Calculations on the reaction 1/2 F2(g) → F(surface) on TiN(100) slab, initially bare, with F surface coverage of 5.6 atoms per square nanometre (in-plane supercell area: 0.71 nm2) with rev-vdW-DF2//r²SCAN+rVV10 (remark: not checked against measurements) yield a coverage-averaged reaction energy, 0 → this coverage of -4.21 eV and an average ΔE of reaction over the coverage range from 2.8 per nm² to the present coverage of -4.13 eV.

With PBEsol + Boltzmann transport, we obtain for LuPdIn in P-62m (remark: the same calculation in r2SCAN missed its lab check) an EMFP at 295 K, ∥ a (ρλ product / phonon-limited resistivity) of 3.82 nm, a c-axis electron mean free path at 295 K, ρλ/ρ_ph of 3.71 nm, an electron mean free path along [100], weighted by contribution to the current, at 295 K of 4.92 nm and a current-weighted average electronic mean free path in the c direction at 295 K of 4.38 nm.

With HSE06-D3(BJ)//r²SCAN+rVV10, we obtain for the reaction N-H* + Ru(cymene)(chd) → N-Ru(cymene)(chd·H)* (Ru(cymene)(chd) = (1,3-cyclohexadiene)(p-cymene)ruthenium) at a full inhibitor layer of acetic acid (bound by AcOH + NH2* → C2H3O2* + NH3; 4.3 per nm²), less one molecule per cell, on amorphous Si₃N₄, surface groups: 4.3 NH₂/nm² + 4.3 NH/nm² (1.16 nm² periodic slab model) (remark: not checked against measurements; a spectator ligand has slipped on or left its metal; its edge-sharing tetrahedra may be unusually reactive; one patch of a glass that a learned potential made; the slab has a lower form) a reaction energy to the adsorbed products, relative to the separated reactants of 0.39 eV.

Calculations on a Zn atom (bonded to 4 O; 3.91 Å from the defect) at an O vacancy (charge 0; the missing O was bonded to 1 In and 3 Zn; nearest metals Zn at 1.5 Å, Zn at 1.7 Å, Zn at 1.8 Å, In at 2.3 Å and Zn at 3.3 Å) in amorphous In-Ga-Zn oxide (In:Ga:Zn = 1:1:4) with HSE06 on r²SCAN geometries (remark: such values missed their lab check; a learned potential made the glass) yield a ⁶⁷Zn C_Q of 13.1 MHz.

With r²SCAN, we obtain for a Zn atom (bonded to 4 O; 3.90 Å from the defect) at interstitial H (charge -1; as H on metal; nearest metals Zn at 1.7 Å, In at 1.8 Å, Ga at 2.5 Å, Zn at 3.3 Å and Zn at 3.3 Å) in amorphous phase of InGaZnO₄ (270 K/ps quench) (remark: not checked against measurements; a learned potential made the glass; usually not the lowest form at this charge; without the cell's charged background, about 0.2 eV higher per unit of positive charge; with the core hole its sign may differ) an initial-state chemical shift of the Zn 1s binding energy from its mean in the defect-free film of 0.08 eV and an initial-state contribution to the Zn 1s binding energy shift, referenced to the same atom with no defect present of 0.03 eV.

Calculations on the reaction O-H* + SiHCl3 → O-SiCl3* + H2 (first ligand exchange) on low-cristobalite SiO₂(101) carrying 4.9 single (Q³) SiOH groups per 100 Å² (computational cell spanning 1.63 nm^2) with HSE06-D3(BJ)//r²SCAN+rVV10 (remark: r2SCAN+rVV10 missed its lab check on barriers) yield an activation energy from the adsorbed state of 1.53 eV, an energy of the transition state with respect to the infinitely separated reactants of 0.99 eV, an activation barrier for the reverse reaction, starting from the adsorbed products of 2.32 eV and an overall barrier E_b (biggest climb from any state to a downstream state, up to and including desorption) of 1.53 eV.

Calculations on the reaction Hf* + F* + Sn(acac)2(g) → Hf(acac)* + SnF(acac)(g) at a top Hf atom (originally bonded to 6 F) on amorphous HfF₄ (in-plane supercell area: 1.39 nm2) with HSE06-D3(BJ)//r²SCAN+rVV10 (remark: not checked against measurements; one site of one small amorphous model) yield a reaction energy for uptake of the ligand of -1.22 eV.

With PBEsol, we obtain for (0001) cleavage through a layer of substitutional Sb on Co sites in cobalt (Co) in #194 (Sb areal density 4.78 nm⁻², i.e. 1 per 4 in-plane primitive cells, uncharged cell, interlayer spacing 1.98 Å at the cut) a maximum atomic moment m_max at a rigid cleavage opening of 2.2 Å of 1.78 Bohr magnetons and a maximum local magnetic moment at large rigid separation of 1.78 Bohr magnetons.

Calculations on v_V⁰ in vanadium nitride (VN) in #187 (Δμ_i ≤ 0 and vacancy E_f ≥ 0 as the only bounds on the rich limits, no limits from other compounds) with optB86b-vdW on r²SCAN geometries (remark: not checked against measurements) yield an energy of formation at V-rich chemical potentials of 4.69 eV and an energy of formation at N-rich chemical potentials of 1.96 eV.

Calculations on a shorted capacitor of wurtzite Al0.67Sc0.33N (0001) between Ta(110) electrodes (8 cation planes thick, ordered alloy with zigzag chains of the rarer cation, bcc Ta strained to fit the film, single domain) with PBEsol with a finer k-mesh on r²SCAN+rVV10 geometries (remark: the same calculation in HSE06 missed its lab check; the electrode is strained by up to 5.2%; an interface reacted) yield a Φ_n (P pointing away from the interface) of 0.67 eV, an electron Schottky barrier height with polarization pointing toward the interface of 0.74 eV, a hole Schottky barrier height with polarization pointing away from the interface of 2.15 eV and a hole barrier Φ_h at the interface with positive bound polarization charge of 2.08 eV.

Calculations on N migration by the interstitial mechanism in Mo in Im-3m (path: the lowest for long-range travel) with PBEsol (remark: this method missed its lab check) yield a migration volume ΔV_m = ∂E_m/∂P of 1.5 Å³, a lowest slope of migration energy vs. tensile biaxial strain in the (110) plane among hop orientations of -51 meV/%, a biaxial strain sensitivity of the activation energy for migration, (110) plane, tension positive, signed maximum over orientations of 17 meV/%, a lower limit over orientations of the slope of hopping barrier versus tensile strain, uniaxial loading along [100] of -42 meV/% and a maximum strain derivative of the migration barrier over orientations, uniaxial stress along [100] (tensile strain positive) of 47 meV/%.

With rev-vdW-DF2, we obtain for Ru(cyclo[C(CH2)CHCHCHCH])(MeCp) adsorbed on Ru(0001) (remark: this method missed its lab check) a formation energy relative to Ru(s), CH₄(g) and H₂(g) of 10.23 eV.

Calculations on a polar Pca2_1 Hf₀.₅Zr₀.₅O₂(001) slab between the N faces of two NbN(111) electrodes shorted together (cation-ordered monodomain film of 8 cation layers, rocksalt NbN electrodes strained to the film lattice, sharp interfaces, P relative to cubic fluorite) with r²SCAN+rVV10 (remark: not checked against measurements; an electrode reconstructed) yield an out-of-plane E-field in the film (negative if depolarizing) of 8.1 MV/cm.

With PBEsol ΔSCF on r²SCAN geometries, we obtain for Sn_Al in alpha-alumina in #167 (charge -1, atom: O with 3 Al at 1.79 to 1.89 Å, 1 Sn at 2.16 Å and 1 O at 2.29 Å, 2.2 Å from the defect) (remark: such values missed their lab check) an O 1s core-level shift relative to the perfect crystal of -1.35 eV.

With ωB97X-D3(BJ), we obtain for gaseous SnCl3(NCO)⁻ (doublet, anion of: trichloro(isocyanato)tin) a min. Sn-Cl distance (centre to ligand) of 2.384 Å, a longest center-to-ligand Sn–Cl distance of 2.495 Å, a Sn–N distance of 2.066 Å, a smallest ∠(Cl–Sn–Cl) of 102 °, a ∠(Cl–Sn–Cl)_max of 152 ° and a minimum Cl-Sn-N angle of 95 °.

With DLPNO-CCSD(T)/CBS//B3LYP-D4 plus ωB97M-V/SMD solvation, we obtain for Si–Si bond cleavage in the silicon cluster model SiH₃-SiH₃ by H₂F₃⁻ in aqueous solution (3 additional explicit water molecules, 1 M etchant, associative mechanism) (remark: this method missed its lab check) a largest free energy barrier at 25 °C measured from the reactants or any preceding minimum of 103.6 kJ mol⁻¹ and a log10 of the reaction rate per bond in 1/s from the Eyring equation at 25 °C with 1 M etchant of -5.4.

Calculations on an O atom (in C5H11O2; bonded to C, and to Si of the surface) of reacted tBuCOOH (turned into C5H11O2 (with H from the slab, on Si)) on Si₀.₅Ge₀.₅(100)-(2×1):H with one H per dimer atom (0.82 nm⁻² coverage) with r²SCAN+rVV10 (remark: one random arrangement of the alloy; other products may be lower) yield an O-C bond distance of 1.42 Å, an O–Si bond length to the surface of 1.65 Å and a height h above the top non-H atom of the adsorbate-free slab of 1.5 Å.

With transition-state theory on HSE06-D3(BJ)//r²SCAN+rVV10, we obtain for bis(ethylcyclopentadienyl)ruthenium adsorbed on a full inhibitor layer of aniline (bound by aniline + OH* → C6H6N* + H2O; 4.2 per nm²), less one molecule per cell, on a-HfO₂ with an OH site density of 6.7 sites/nm² (1.19 nm² periodic slab model) (remark: not checked against measurements; one patch of a glass that a learned potential made; with estimated vibrations) an Arrhenius parameter E_a of molecular desorption at 250 °C of 0.75 eV, a decadic logarithm of the molecular desorption rate constant in s⁻¹ at 150 °C of 9.3, a decadic logarithm of the molecular desorption rate constant in s⁻¹ at 250 °C of 11.0 and a decadic logarithm of the molecular desorption rate constant in s⁻¹ at 350 °C of 12.1.

Calculations on gaseous Ir(N2) (name: (dinitrogen)iridium) with ωB97M-V//ωB97X-D3(BJ) yield a positive-ion energy change on relaxing from the neutral's geometry of -0.11 eV.

With ωB97M-V/SMD//B3LYP-D4 with 12 explicit outer waters plus a DLPNO-CCSD(T) correction found without them, we obtain for the aqueous equilibrium [Hf(OH)2(H2O)6]²⁺ + HSO4⁻ + H⁺ ⇌ [Hf(SO4)(H2O)7]²⁺ + H2O (ligand, in any protonation state: sulfate) (remark: not checked against measurements, and ωB97M-V/SMD's mean absolute error on binding constants is 1.8 log units) a base-10 logarithm of the equilibrium constant at 25 °C of 9.1.

With PBE0-D3(BJ)//ωB97X-D3(BJ), we obtain for gaseous RhBr(CO)⁺ (doublet, cation of: bromo(carbonyl)rhodium) a relative electronic energy of the quartet state (doublet = 0) of 0.30 eV.

With HSE06, we obtain for Cu on In's site in wurtzite InN in P63mc a nearest-neighbour distance d_NN of Cu (neighbour: N), charge +2 of 1.87 Å, a copper displacement from the lattice site in the +2 charge state of 0.88 Å, a nearest-neighbour distance d_NN of Cu (neighbour: N), charge 0 of 1.97 Å and a copper displacement from the lattice site in the 0 charge state of 0.43 Å.

With B3LYP-D4/C-PCM, we obtain for the transition state in the aqueous cleavage of the Ti-N bond of Ti(OOH)(OH)2-NHTi(OH)3 (a cluster model of titanium nitride in peroxide) by acid hydrolysis with H3O⁺ (3 further explicit waters, etchant at 1 mol/L, hydrolysis; at this point: Ti-N breaks) a Ti–N_LG distance (LG: leaving group) of 2.963 Å and an imaginary-mode frequency ν_i (magnitude) of 76 cm^-1.

With r²SCAN, we obtain for the Cl_Cu substitutional defect at the (112) symmetric [11̄0]-tilt grain boundary in θ-CuAl₂ (replacing copper 1.3 Å from the grain-boundary plane, one solute atom for every 0.83 nm²) (remark: not checked against measurements; the solute relaxes over 1 Å off that site) a solute segregation energy, referenced to a substitutional site in bulk CuAl₂ (negative values favour segregation) of -0.84 eV.